Within r2SCAN meta-GGA, cubic GaSb (gallium antimonide) in F-43m, #216 (in tension along [211], other stresses relaxed) is found to have a d(Ga–Sb) of the most stretched bond at tensile strain ε = 0% of 2.657 Å, a d(Ga–Sb) of the most stretched bond at tensile strain ε = 1% of 2.669 Å, a d(Ga–Sb) of the most stretched bond at tensile strain ε = 2.5% of 2.688 Å, a d(Ga–Sb) of the most stretched bond at tensile strain ε = 5% of 2.724 Å, a d(Ga–Sb) of the most stretched bond at tensile strain ε = 7.5% of 2.764 Å and a d(Ga–Sb) of the most stretched bond at tensile strain ε = 10% of 2.808 Å.